First-principles data

film of Aea2 Si2CN4 (100) on R-3m RbErO2 (10-14) by r2SCAN+rVV10 with HSE06 band edges (remark: 4f levels left out) -> valence offset (film less substrate) -0.51 eV, conduction offset (film less substrate) 0.17 eV